First-principles data

Crystal & System & Method & Remark & IR intensity per cell from the dynamic dipole normal to the surface [km/mol] \\
\hline
clean (100) face of silicon with p(2×2)-ordered buckled dimers & band of the skeletal bend at N bonded to two C and Si (mixed with the motion of the slab's own bonds; skeletal bend at Si bonded to N and three Si; the lower in wavenumber of 2 such; one mode per cell) at the reacting site after the step Hf(NEtMe)4 → Hf(NEtMe)3* + NEtMe*, 1.2 nm² surface cell & r2SCAN+rVV10 & not checked against measurements; this method's intensities are noisy on Si and Ge, and weak ones by twofold or more; the product may have lower forms; less sure, as it couples to atoms that were held & 0.3 \\